r²SCAN run on Ni substituting for Al at the coincidence interface of NiAl(110) with Ta-terminated WC-type TaN(0001), one antisite atom per 1.51 nm², matched at 13:20 surface cells, rotated by 16.1°, TaN strained by 1.5% and -0.6% (remark: not checked against measurements; an idealized interface, with no sites tried inside the TaN; the host has moments that may be an artifact; the conductor would break within itself first) finished: free-surface segregation energy from a substitutional site in bulk NiAl (negative if bound) (antisite atom on the TaN fracture surface) = 1.13 eV
RPBE run on monovacancy on the (110) surface of bcc molybdenum, unreconstructed surface, larger 126-site supercell (remark: the same calculation in r2SCAN missed its lab check on pure metals' adatoms) finished: migration energy along [001] = 1.16 eV, Em (⊥ [001]) = 1.16 eV
HSE06-D3//r²SCAN+rVV10 run on pyridine adsorbed on bare β-Si3N4(0001), coverage 0.67 per nm², intact (remark: not checked against measurements; the surface is metastable, as it has a lower form) finished: adsorption energy (negative if bound) = -5.54 eV
r²SCAN on HSE06 geometries run on monoclinic ZrO2 [P21/c], interstitial Zr, charge +1, spin 1/2, about C1 symmetry, nucleus: Zr with 7 O at 2.06 to 2.33 Å and 1 Zr at 2.57 Å, 2.57 Å from the atom with the most spin (remark: hardly checked against measurements for such a metal; the orbital term is left out, and may be large; the isotropic part lacks core polarization; in a test radical the isotropic part was over 25% off the all-electron value) finished: anisotropic component (A∥ − A_iso)/2 of the ⁹¹Zr hyperfine tensor = 2.20 MHz
r²SCAN+rVV10 run on (2×1)-reconstructed Si(001) with all other surface sites left bare, band of the Ge-H stretch of GeH bonded to three Si (one mode per cell) at the reacting site before the step Cl* + H* → HCl(g) (at neighbouring atoms of two dimers in one row (Si-Cl and Ge-H)), computational cell 2.4 nm² in area finished: ω_harm = 2095 1/cm, anharmonic frequency (Morse estimate) = 2016 1/cm, harmonic frequency with H replaced by D = 1491 1/cm
PBEsol ΔSCF on r²SCAN+rVV10 geometries run on clean, distorted cubic TaN(100) surface, surface Ta atom (bonded to 5 N, and to O of the adsorbate; 0.6 Å below the adsorbate-free surface's top heavy atom) beside intact adsorbed iPrOH, surface concentration Γ = 0.65 nm⁻² (remark: its lab check passed, but had no case like this; the thin slab distorts; the surface is metastable, as it has a lower form; the slab is probably too thin, so it may be 0.4 eV off; its calibration, in a metal, may not carry over) finished: tantalum 4f7/2 electron binding energy below the Fermi level after calibration against a single experimental peak = 23.77 eV
DD-RSH-CAM run on Al7 B1 N8 [Cm], Hf_B center, atomically ordered alloy finished: r_min(Hf–N), charge state q = -3 = 2.04 Å, distance of the Hf atom from the lattice site, charge -3 = 0.19 Å
transition-state theory on HSE06-D3(BJ)//r²SCAN+rVV10 with a ωB97M-V cluster correction run on α-cristobalite SiO2 cut along the (101) plane and hydroxylated to 4.9 Q³ Si–OH groups per nm², etch step (*O)SiF3 + HCl(g) → *OH + SiClF3(g) (HCl breaking the last Si-O back bond), simulation box with 1.63 nm² in-plane area (remark: r2SCAN+rVV10 missed its lab check on barriers) finished: base-10 logarithm of the reaction rate in s⁻¹ per unoccupied site, starting from the gaseous reactant at 1 Torr and 25 °C = -13.9, base-10 logarithm of the reaction rate in s⁻¹ per unoccupied site, starting from the gaseous reactant at 1 Torr and 250 °C = -7.1, base-10 logarithm of the reaction rate in s⁻¹ per unoccupied site, starting from the gaseous reactant at 1 Torr and 600 °C = -3.4, log10(k/s⁻¹) for barrier crossing from the adsorbed state at 25 °C = -10.4, log10(k/s⁻¹) for barrier crossing from the adsorbed state at 250 °C = -0.9, log10(k/s⁻¹) for barrier crossing from the adsorbed state at 600 °C = 4.1